DFT results

Within HSE06 on r2SCAN geometries, an O atom (bonded to 1 In, 1 Ga and 1 Zn; 3.76 Å from the defect) at an O vacancy (charge +2; the missing O was bonded to 1 Ga and 3 Zn; nearest metals Zn at 2.1 Å, Zn at 2.1 Å, Ga at 2.1 Å, Zn at 2.3 Å and Ga at 3.1 Å) in InGaZnO4 in the amorphous state (remark: such values missed their lab check; a learned potential made the glass) is found to have a NQCC C_Q for ¹⁷O of -4.19 MHz.